Within PBE, Be12 Mn1 (I4/mmm, #139) (in the unit cell of Be12Ti) is found to have a N(E) within ~0.4 eV of EF of 0.197 states/eV per atom, a spin polarisation near the Fermi level of -20.74 % and a largest on-site spin moment of 2.023 Bohr magnetons.

Within PBE, C3 N3 Nb2 Zr4 (P-3m1, #164) (+1.2% uniaxial strain parallel to [11-20]) is found to have a N(E) within ~0.4 eV of EF of 0.294 states/eV per atom.

Within r2SCAN+rVV10, Cd8 Se7 Te1 (C2/m, #12) is found to have a N(E) within ~0.4 eV of EF of 0.257 states/eV per atom.

Within LDA, Ge8 Lu4 Pd1 (Pmm2, #25) (at 2.5 GPa) is found to have a N(E) within ~0.4 eV of EF of 0.339 states/eV per atom.